Simulation summary

Q: What does hybrid DFT (HSE06) give for Ag2MgGeTe4 [#121]?
A: The calculated direct band gap is 0.81 eV.

Q: What does r2SCAN+rVV10 give for NaGaTeSe [#24]?
A: The mass per unit volume is 4.30 g/cc, the decomposition energy ΔEd (compound minus competing phases) is 22 meV/atom and the E_coh per atom is 3.18 eV/atom.

Q: What does r2SCAN+rVV10 give for AlV3O9 [#15]?
A: The enthalpy of formation is -2.66 eV/atom.

Task: estimate the Meep, on r2SCAN result for ScNiAl2 [#63].
Answer: wire-grid polarisation extinction ratio for 365 nm light 25.9 dB and WGP transmittance at 365 nm 65 %

Q: What does DFT (r2SCAN) give for Li4OsO5 [#87]?
A: The magnetization M is 0.00 μ_B/atom.

Q: What does DFT (r2SCAN) give for WMn2B4 [#71]?
A: The bulk modulus K is 274 GPa.

In the lab, LiAsO3 (C2/c) shows a density of 3.66 g/cm³ (single crystal, pycnometry).
Task: estimate the DFT (r2SCAN) result for lithium metaarsenate (LiAsO3) [#161].
Answer: mass per unit volume 5.07 g/cc and E_coh per atom 4.16 eV/atom

Q: What does DFT (r2SCAN) give for AgHgF6 [#2]?
A: The site magnetic moment (max.) is 0.35 μB, the μ_0M_s is 0.00 T and the energy by which FM order is favored over the best competing order is -16 meV per magnetic atom.

Task: estimate the DFT (r2SCAN) result for strontium-intercalated graphite (SrC6).
Answer: enthalpy of formation -0.08 eV/atom

Q: What does phonons at Γ and the response to a field (r2SCAN) give for Lu6UO12 [#148]?
A: The εs (AMSET input) is 15.4 and the effective POP energy is 61 meV.

Task: estimate the G0W0 from r2SCAN result for Y2Ga3 [Cmcm].
Answer: inelastic lifetime τ of 2 eV electrons in the G0W0 approximation 6.2 fs, G0W0 electron inelastic scattering length at 2 eV 2.7 nm, G0W0 electron inelastic scattering length at 5 eV 0.66 nm, τh at 2 eV (G₀W₀) 3.2 fs and inelastic mean free path (IMFP) of 2 eV holes from G₀W₀ 1.4 nm

Q: What does DFT (r2SCAN) give for the (11-1) surface of BaAl4O7 [#15]?
A: The E_surf is 1.32 J/m^2.